Computed values

KF [Pm-3m] | r2SCAN | total (electronic + ionic) dielectric constant 8.2 [expt.: KF (Fm-3m): static permittivity 5.46]
AlCaLaO$_{4}$ [I4mm, No. 107] | r2SCAN | total (electronic + ionic) dielectric constant 21.4